Computed values

r2SCAN ΔSCF on r2SCAN+rVV10 geometries run on OH-terminated m-HfO2(-111) (terminal OH: 2.3 nm⁻², bridging OH: 2.3 nm⁻²), C atom (in C4H11O3Si; bonded to 3 H and C; one of 2 alike) of the adsorbed product of the step O-Si(OEt)3* + H2O → O-Si(OH)(OEt)2* + EtOH (earlier: Si(OEt)4 binds at O-H and loses OEt as EtOH), coverage 0.76 per nm² (remark: not checked against measurements; the product may have lower forms) finished: C 1s binding energy shift vs. C bonded to 3 H and C in gas-phase TEOS = -0.73 eV, initial-state part of the C 1s shift (relative to C bonded to 3 H and C in gaseous Si(OEt)4) = 0.19 eV, final-state (screening) part of the C 1s shift (relative to C bonded to 3 H and C in gaseous Si(OEt)4) = -0.92 eV
r2SCAN + T-matrix and Boltzmann transport run on m-ZrO2, H_O defect, threefold O site, charge -1, no free-carrier scattering, 1e20 defects/cm³, averaged over directions (remark: this method missed its lab check on dopants that give free carriers; the defect's scattering is probably a little low; the change in the bonds probably reaches beyond the atoms calculated; the host's anharmonic force constants fit less well than usual; sensitive to a small gap between the defect's levels) finished: decrease in the lattice contribution to the thermal conductivity at room temperature = 15 %, 1/κ_defective − 1/κ_pristine at room temperature = 16 m K/kW